Calculated properties

formula  system  theory  remark  heaped or upright form energy, taken relative to the flat-lying form [eV]
Pd cluster with 5 atoms on Pt(111)  unreacted with the surface  r2SCAN+rVV10  this method missed its lab check; the program warned about an electronic state  0.92
Pd_6 cluster on β-Si3N4(10-10) with 4.5 NH2 and 4.5 NH groups per nm²  unreacted with the surface  PBEsol  the same calculation in r2SCAN+rVV10 missed its lab check; an atom lies within the surface; a lower flat form between the capping groups may have been missed; the flat form isn't level  -0.79
In_4 adsorbed on the (2×1) O/W(110) surface with 0.50 ML O in triply coordinated sites  unreacted with the surface  r2SCAN+rVV10  this method missed its lab check; the heaped form may be barely stable, or a saddle  0.62
cluster of 4 Ti atoms on the bare monoclinic HfO2(-111) surface  unreacted with the surface  rev-vdW-DF2  the same calculation in r2SCAN+rVV10 missed its lab check  0.42
Sn_6 supported on non-terminated Ge(100) with a p(2×2) buckled-dimer structure  unreacted with the surface  PBEsol  the same calculation in r2SCAN+rVV10 missed its lab check; may include a change of the surface itself; a larger cell may hold a lower, longer shape; rests on an intact structure that is metastable against reacting with the surface; the flat form isn't level  0.56
Sb_5 on ML 1T-HfS2  unreacted with the surface  rev-vdW-DF2  the same calculation in r2SCAN+rVV10 missed its lab check  -1.32
Pd_3 on TiN(111):F, with F in all sites of the next N layer  unreacted with the surface  r2SCAN+rVV10  this method missed its lab check; rests on an intact structure that is metastable against reacting with the surface; an idealized termination  -0.34
Al_4 cluster on 1L-MoTe2  unreacted with the surface  r2SCAN+rVV10  this method missed its lab check  0.46
cluster of 4 Mg atoms on the bare GaN(10-10) surface  unreacted with the surface  rev-vdW-DF2  the same calculation in r2SCAN+rVV10 missed its lab check  0.35
Ag_n (n = 5) on bare rutile-phase TiO2(110)  unreacted with the surface  rev-vdW-DF2  the same calculation in r2SCAN+rVV10 missed its lab check; the heaped form may be barely stable, or a saddle; depends on the slab's thickness  0.57
2-atom Bi cluster on a free-standing MoS2 monolayer with 1/16 of the top-layer S atoms removed  unreacted with the surface  r2SCAN+rVV10  this method missed its lab check; the flat form isn't level  0.04
cluster of 2 Mg atoms on the bare InP(110) surface  unreacted with the surface  rev-vdW-DF2  the same calculation in r2SCAN+rVV10 missed its lab check; the flat form isn't level  0.71
Re cluster with 6 atoms on Ir(111)  unreacted with the surface  r2SCAN+rVV10  this method missed its lab check  0.86
a 5-atom Au cluster on bare CoSi2(111), ending in a Si-Co-Si trilayer  unreacted with the surface  r2SCAN+rVV10  this method missed its lab check; a larger cell may hold a lower, longer shape  0.47
In cluster with 5 atoms on Ag(111)  unreacted with the surface  r2SCAN+rVV10  this method missed its lab check; a larger cell may hold a lower, longer shape  0.61
a 5-atom Mn cluster on bare TiC(100)  unreacted with the surface  r2SCAN+rVV10  this method missed its lab check  0.24